With B2GP-PLYP-D3(BJ)//ωB97X-D3(BJ), we obtain for the gas-phase dissociative electron attachment e⁻ + SnMe3(NCO) → SnMe3⁻ + NCO (remark: not checked against measurements) a thermodynamic energy threshold E<sub>thr</sub> at 0 K of 2.76 eV.
With GGA-PBEsol, we obtain for polar orthorhombic (Pca21) HfO2 with Y on 12.5% of the cation sites and compensating vacancies on 3.12% of the O sites, with the dopants filling adjacent cation planes in turn, normal to the polar phase's c axis (stress-free, Hf28Y4O62 cell, single domain, axis 1 the long one and 3 along the polarization as counted from fluorite) (remark: not checked against measurements; a more distorted form of the stress-free polar phase is lower) a C<sub>11</sub> of 359 GPa, a C<sub>22</sub> of 376 GPa, a C<sub>33</sub> of 373 GPa, a C<sub>23</sub> of 130 GPa, a C<sub>13</sub> of 114 GPa and a C<sub>12</sub> of 146 GPa.